DFT results

SnNiAg₂ (#31), (010) biaxial strain, ε∥ = -2.4%, ε⊥ = 0 by GGA-PBEsol => density of states within about 0.2 eV of the Fermi level 0.444 states/eV per atom, energy relative to the unstrained cell 17.55 meV/atom, mean in-plane stress, positive in tension -7.647 GPa
TaTiGe₂ (#25) by GGA-PBEsol => density of states within about 0.2 eV of the Fermi level 0.472 states/eV per atom, mean Fermi velocity 5.805 10⁵ m/s
Pd₂Si (#189), pressurized to 2.5 GPa by GGA-PBE => density of states within about 0.2 eV of the Fermi level 0.232 states/eV per atom
InZr₂S₃ (#164), pressurized to 1.5 GPa by LDA => density of states within about 0.2 eV of the Fermi level 0.442 states/eV per atom
Al₂TiLaO₆ (#123) by GGA-PBE => density of states within about 0.2 eV of the Fermi level 0.203 states/eV per atom, spin polarisation near the Fermi level 99.98 %, largest spin moment on one atom 0.993 μB
NbHfC₂ (#123) by LDA+SOC => density of states within about 0.2 eV of the Fermi level 0.311 states/eV per atom, mean Fermi velocity 6.787 10⁵ m/s
Cu₂NiCo₂ (#44), -0.5% (010) biaxial strain by GGA-PBEsol => density of states within about 0.2 eV of the Fermi level 1.067 states/eV per atom, spin polarisation near the Fermi level -69.10 %, largest spin moment on one atom 1.621 μB, energy relative to the unstrained cell 0.429 meV/atom, mean in-plane stress, positive in tension -1.219 GPa
WNb (#65), pressurized to 9 GPa by SCAN => density of states within about 0.2 eV of the Fermi level 0.559 states/eV per atom
PtRuNa₄Sb₄ (#12) by BLYP => density of states within about 0.2 eV of the Fermi level 0.459 states/eV per atom
ReVS₂Te₂ (#187), +1% (0001) biaxial strain by LDA => density of states within about 0.2 eV of the Fermi level 0.589 states/eV per atom
GaAuTe₂ (#156), +1% (0001) biaxial strain by LDA => density of states within about 0.2 eV of the Fermi level 0.352 states/eV per atom, energy relative to the unstrained cell 1.602 meV/atom, mean in-plane stress, positive in tension 0.940 GPa
hcp Ru, (101̄0) biaxial strain, ε∥ = +1.5%, ε⊥ = 0 by rSCAN => density of states within about 0.2 eV of the Fermi level 0.824 states/eV per atom, mean Fermi velocity 6.430 10⁵ m/s